* 4H-SiC, F–vacancy defect pair (F_i–V_Si), on the hexagonal site of Si, net spin 1 μB at charge 0 and 2 μB at charge -1: r2SCAN meta-GGA (remark: the spin is unsure; may be a broken-symmetry spin state) mass-weighted displacement ΔQ between the charge states (0/-1) 0.62 amu^½ Å, largest displacement of an atom between the charge states (0/-1) 0.06 Å
* V2AlC (P63/mmc), MAX-phase structure, in shear on (0001) along [2-1-10], other stresses relaxed: r2SCAN meta-GGA stiffness of the softest long-wavelength acoustic wave (at 12.2% shear strain) 52.2 GPa
* amorphous InGaZnO4, reaction Zn-O + HBr → Zn-Br + H-O of one molecule with one Zn-O bond, at one 1.98 Å bond picked as typical, with the attacked Zn bonded to 4 O, and the leaving O to 3 Zn and 1 In at angles of 86°, 109° and 114° to the bond: r²SCAN+rVV10 (remark: a learned potential made the glass; other bonds change too; the molecule falls apart with no barrier; the attacked bond doesn't fully break; includes a lasting rearrangement of the glass) zero-point correction to the reaction energy (from the free gas and the empty glass) 0.17 eV
* Si(100)-(2×1), with one H on each dimer atom, reaction Si-H* + InCl3 → Si-InCl2* + HCl (ligand exchange on a hydrogen-ended surface), 1.18 nm² cell: r²SCAN+rVV10 (remark: other bonds change too) zero-point correction to the activation barrier (from the adsorbed state) -0.11 eV, zero-point correction to the transition-state energy (relative to the separated reactants) -0.10 eV, zero-point correction to the reaction energy (from the separated reactants to the separated products) -0.04 eV
* otherwise clean InN(11-20), reaction CH3* → CH2* + H* (decomposition of an adsorbed fragment; the group's H moves to a surface N atom that is three or more bonds from its site, and its C atom bonds to a surface In atom that is two bonds from its site) at two bonded surface atoms (In-CH3 and N-H), 1.40 nm² cell: transition-state theory on HSE06-D3(BJ)//r²SCAN+rVV10 (remark: r2SCAN+rVV10 missed its lab check on barriers) log10 of the rate constant of crossing the barrier in s⁻¹ (400 °C) 2.1, log10 of the rate constant of crossing the barrier in s⁻¹ (550 °C) 4.1, log10 of the rate constant of crossing the barrier in s⁻¹ (700 °C) 5.5
* aqueous reaction ZrF3-OSi(OH)3 + HCl (Zr–O cleavage, Zr silicate cluster model), 3 further explicit waters, etchant at 1 mol/L, its parts already together, an alternative to the lowest path found, a path on which the metal first binds the new group: LC-ωPBE-D3(BJ)/SMD//B3LYP-D4 (remark: this method missed its lab check; the metal has fewer neighbors than in many solids, so may react far more easily than its film; the metal may hold too few waters; ωB97M-V's barriers on metals are below measured ones; forms with a further bridge, which can be much lower, were left out) Gibbs energy barrier at 25 °C (largest rise from the reactants or any minimum reached first) 42.4 kJ/mol
* Si0.5Ge0.5(100)-p(2×2) (clean, asymmetric-dimer model), N atom (bonded to 2 C and Hf; one of 2 alike) of intact adsorbed HfCp(NMe2)3, coverage 0.82 per nm²: PBEsol ΔSCF on r²SCAN+rVV10 geometries (remark: not checked against measurements; one random arrangement of the alloy; partly dissociated, with a bond stretched by over 18%; at best metastable, as a reacted form is lower) core-level N 1s binding-energy shift (relative to N bonded to 2 C and Hf in gaseous HfCp(NMe2)3, a mean over 3 such atoms) -0.35 eV
* amorphous indium gallium zinc oxide with an atomic ratio of In:Ga:Zn = 10:1:1, In atom (bonded to 5 O at 2.02 to 2.27 Å), defect-free, quenched sample 6: r²SCAN with semicore states (remark: such values missed their lab check, which had only other elements; a learned potential made the glass) quadrupole coupling C_Q of ¹¹⁵In -109 MHz
* clean C54-TiSi2(001), Si atom (bonded to 4 O, and to Si of the surface) of intact adsorbed Si(OEt)4, coverage 0.64 per nm²: r²SCAN+rVV10 (remark: the thin slab distorts; the surface is metastable, as it has a lower form) shortest bond length Si-O 1.66 Å, longest bond length Si-O 1.90 Å, bond length Si-Si (to the surface) 2.44 Å, height above the adsorbate-free surface's top heavy atom 2.3 Å
* monoclinic ZrO2 (P21/c), Ta on Zr's site next to Y on Zr's site, in its lowest form at each charge: DD-r²SCAN (remark: not checked against measurements) lowest principal value of the elastic dipole (positive if it expands the crystal) (charge 0) 0.1 eV, middle principal value of the elastic dipole (positive if it expands the crystal) (charge 0) 2.6 eV, highest principal value of the elastic dipole (positive if it expands the crystal) (charge 0) 5.5 eV
* interstitial fluorine beneath the stepped Ir(211) surface, the most weakly bound atom of an adsorbed layer of 9.6 F atoms/nm² (7 per cell), with the others left on the surface, most stable site 2.15 to 4.3 Å deep: rev-vdW-DF2 (remark: this method missed its lab check on pure metals) energy relative to F on the surface 6.00 eV
* chlorinated α-Al2O3(0001), with 5.1 terminal Cl and 5.1 bridging OH per nm², etch step *AlCl + HCl(g) → *AlCl-Cl + H (on 1 O) (HCl splitting its H-Cl bond), 1.37 nm² cell: r²SCAN+rVV10 highest occupied level of the slab (before the step, relative to vacuum) -8.77 eV, lowest unoccupied level of the slab (before the step, relative to vacuum) -2.81 eV, change in the cell's outward dipole (at the transition state, from the surface before the step) -0.02 e Å